## K4Li2AlGaP4 [I222], P = 8 GPa
DFT (r2SCAN) results
orientationally averaged effective hole mass (harmonic average): 0.867 m0

## BiNbO4 [P-1], +1% biaxial strain in the (010) plane
DFT-PBEsol results
orientationally averaged effective hole mass (harmonic average): 1.385 m0
strain energy: 1.376 meV per atom
average of the two in-plane principal stresses (tension taken as positive): 1.776 GPa

## Mg4SiGe3N8 [P-4]
DFT (r2SCAN) results
remark: doubtful
orientationally averaged effective hole mass (harmonic average): 0.650 m0

## In2Al5As4P3 [R3m], P = 1 GPa
DFT-PBEsol results
orientationally averaged effective hole mass (harmonic average): 0.263 m0

## C10H4Cl2N4S4 [P21/c]
vdW-DF2 results
remark: doubtful
orientationally averaged effective hole mass (harmonic average): 1.331 m0

## AgAlPbSe4 [I-4]
DFT-PBEsol results
remark: doubtful: the gap is so narrow that the bands may be inverted
orientationally averaged effective hole mass (harmonic average): 0.125 m0

## Na2LiAu3C6 [R32]
DFT-PBEsol results
orientationally averaged effective hole mass (harmonic average): 0.916 m0
median of the energy distribution of optical transitions: 4.603 eV

## cesium sodium scandium chloride double perovskite [Fm-3m], biaxially strained by -2% in the (001) plane
rSCAN results
remark: doubtful
orientationally averaged effective hole mass (harmonic average): 1.593 m0

## SiS2 [I4/mcm], on the lattice of SiSe2
PBEsol+D3(BJ) results
remark: doubtful: it relaxed to a cell whose proportions differ from the given one's by over 8%
orientationally averaged effective hole mass (harmonic average): 1.565 m0

## Ca3HfMn2O9 [P-3m1], at the lattice parameters of Sr3HfMn2O9
DFT-PBEsol results
remark: doubtful
orientationally averaged effective hole mass (harmonic average): 3.170 m0

## lead-tin yellow type I (Pb2SnO4) [I4/mmm], P = 3 GPa
TASK results
remark: doubtful
orientationally averaged effective hole mass (harmonic average): 0.725 m0

## Rb4F3Br [Pmmm]
hybrid DFT (HSE06) results
remark: doubtful
orientationally averaged effective hole mass (harmonic average): 1.779 m0